{"formula": "alpha-B", "sg": "R-3m", "case": "-2.4% (10-10) biaxial strain", "xc": "PBEsol", "lowest zone-centre optic mode frequency (negative when imaginary) [cm-1]": 486.5, "mean high-frequency relative permittivity": 9.586, "mean long-wavelength refractive index": 3.096, "observed": "unstrained B (beta-rhombohedral, R-3m): electronic permittivity = 8.4 (polycrystal, short-wavelength side of the 21 um absorption band); unstrained B (phase not stated): refractive index = 3.08"}